First-principles data

* Cr3VTe8 (space group P-1, #2): r²SCAN+rVV10 Te 5p orbital occupancy per atom 4.3, barycentre of the filled part of the Te 5p band referenced to the Fermi energy -2.55 eV
* Ca2Pt2Ag (space group Immm, #71): DFT-r2SCAN Pt 5d orbital occupancy per atom 9.4, barycentre of the filled part of the Pt 5d band referenced to the Fermi energy -2.94 eV, Ag 4d orbital occupancy per atom 9.9, barycentre of the filled part of the Ag 4d band referenced to the Fermi energy -4.92 eV
* Yb5Si3O12S (space group P63/m, #176): DFT-r2SCAN O 2p orbital occupancy per atom 5.0, barycentre of the filled part of the O 2p band referenced to the Fermi energy -4.33 eV, S 3p orbital occupancy per atom 4.7, barycentre of the filled part of the S 3p band referenced to the Fermi energy -2.40 eV
* Cs2K4Fe2O5 (space group C2/m, #12): r²SCAN+U Cs 5p orbital occupancy per atom 5.9, occupied Cs 5p band center relative to the valence band maximum -9.00 eV, K 3p orbital occupancy per atom 5.9, occupied K 3p band center relative to the valence band maximum -13.39 eV, Fe 3d orbital occupancy per atom 6.1, occupied Fe 3d band center relative to the valence band maximum -3.07 eV